Simulation summary

Compound	Symmetry	Case	Functional	Remark	Result
2H-tantalum disulphide	-	Hf replacing Ta (Hf_{Ta}), x_Hf = 7.14%	r2SCAN+D3(BJ)	doubtful: the cells may differ in a second way, such as a distortion that only some of them made, so their differences needn't come from the stated change	near-Fermi-level density of states (DOS, window half-width ≈ 0.4 eV) 0.556 states/eV per atom
TaSe2	P-6m2	Ru substituting for Ta (site 1 of 3), 1 in 16	rVV10	doubtful: the cells may differ in a second way, such as a distortion that only some of them made, so their differences needn't come from the stated change	near-Fermi-level density of states (DOS, window half-width ≈ 0.4 eV) 0.582 states/eV per atom
ZrPdIn2	P4/mmm, tetragonal	-	HSE06 hybrid DFT	-	near-Fermi-level density of states (DOS, window half-width ≈ 0.4 eV) 0.353 states/eV per atom
CrMnRh6	P4/mmm, tetragonal	-	DFT (PBEsol)	-	near-Fermi-level density of states (DOS, window half-width ≈ 0.4 eV) 0.978 states/eV per atom; spin polarization P close to the Fermi level 31.02 %; max. atomic spin moment m_s 2.914 μ_B
Yb4Bi3	I-43d	neutral Yb-on-Bi antisite, 28-atom cell	HISS	-	near-Fermi-level density of states (DOS, window half-width ≈ 0.4 eV) 0.238 states/eV per atom
CrPt6Ga	P4/mmm, tetragonal	-	BEEF-vdW	-	near-Fermi-level density of states (DOS, window half-width ≈ 0.4 eV) 0.947 states/eV per atom; spin polarization P close to the Fermi level 41.41 %; max. atomic spin moment m_s 2.836 μ_B
Au4Ga3Sn3	P3m1	neutral Sn vacancy (site 3 of 3), 40-atom cell	DFT (PBEsol)	-	near-Fermi-level density of states (DOS, window half-width ≈ 0.4 eV) 0.351 states/eV per atom
Y2Ru3CoSi4	P-4m2, tetragonal	neutral native Y interstitial (Y_{i}), cell size N_atoms = 30	BEEF-vdW	-	near-Fermi-level density of states (DOS, window half-width ≈ 0.4 eV) 0.476 states/eV per atom
NbCoB2	Pnma, orthorhombic	-	HSE06 hybrid DFT	-	near-Fermi-level density of states (DOS, window half-width ≈ 0.4 eV) 0.301 states/eV per atom
In4N2PAs	P3m1	neutral N-on-P antisite, 32-atom cell	HISS	-	near-Fermi-level density of states (DOS, window half-width ≈ 0.4 eV) 0.065 states/eV per atom
Sc3CoAl5	Amm2	-	r2SCAN meta-GGA	-	near-Fermi-level density of states (DOS, window half-width ≈ 0.4 eV) 0.490 states/eV per atom
Hf2Nb2CN3	P4/mmm, tetragonal	-	r2SCAN+rVV10+SOC	-	near-Fermi-level density of states (DOS, window half-width ≈ 0.4 eV) 0.397 states/eV per atom
Ni3ZnC	Pm-3m	-	vdW-DF3-opt2	-	near-Fermi-level density of states (DOS, window half-width ≈ 0.4 eV) 0.694 states/eV per atom
Ta2WB6	R-3m, rhombohedral	-	MS2	-	near-Fermi-level density of states (DOS, window half-width ≈ 0.4 eV) 0.339 states/eV per atom; mixing energy relative to TaB2 and WB2 in the P6/mmm structure -0.764 meV atom⁻¹
TiMo5Al2	P-4m2, tetragonal	Zn replacing Al (Zn_{Al}), x_Zn = 12.5%	HSE12s	-	near-Fermi-level density of states (DOS, window half-width ≈ 0.4 eV) 0.489 states/eV per atom
Sc4AsSb2Bi	P2/m	neutral Bi-on-Sc antisite (next to 1 As, 2 Bi and 3 Sb), 32-atom cell	HSE06 hybrid DFT	-	near-Fermi-level density of states (DOS, window half-width ≈ 0.4 eV) 0.125 states/eV per atom
Pt3Ag	R-3m	-	DFT (PBEsol)	-	near-Fermi-level density of states (DOS, window half-width ≈ 0.4 eV) 0.827 states/eV per atom
Sc2SeS	R3m, rhombohedral	-	AM05	doubtful: the average over energy may be far from the value at the Fermi level itself, and can even change the other way	near-Fermi-level density of states (DOS, window half-width ≈ 0.4 eV) 0.356 states/eV per atom
Ca4CdCu3O8	I4/mmm	-	DFT (PBEsol)	-	near-Fermi-level density of states (DOS, window half-width ≈ 0.4 eV) 0.141 states/eV per atom; mixing energy relative to CaCuO2 and CaCdO2 in the P4/mmm structure -1.857 meV atom⁻¹
FeRu3Ga4	P4/mmm	-	BEEF-vdW	-	near-Fermi-level density of states (DOS, window half-width ≈ 0.4 eV) 0.820 states/eV per atom; spin polarization P close to the Fermi level -28.80 %; max. atomic spin moment m_s 2.019 μ_B
ZrNi2Si2	I4/mmm, tetragonal	Ir replacing Ni (Ir_{Ni}), 1/10 substitution	BEEF-vdW	-	near-Fermi-level density of states (DOS, window half-width ≈ 0.4 eV) 0.569 states/eV per atom
Ir4Cu3O12	Im-3, cubic	neutral native Ir interstitial (Ir_{i}), cell size N_atoms = 38	DFT (PBEsol)	-	near-Fermi-level density of states (DOS, window half-width ≈ 0.4 eV) 0.652 states/eV per atom
BaPdGe2	R-3m	neutral Ge vacancy, 52-atom cell	HSE06 hybrid DFT	-	near-Fermi-level density of states (DOS, window half-width ≈ 0.4 eV) 0.286 states/eV per atom
Ti2PtAl3	P63/mmc, hexagonal	-	r2SCAN meta-GGA	-	near-Fermi-level density of states (DOS, window half-width ≈ 0.4 eV) 0.527 states/eV per atom; spin polarization P close to the Fermi level -16.23 %; max. atomic spin moment m_s 0.910 μ_B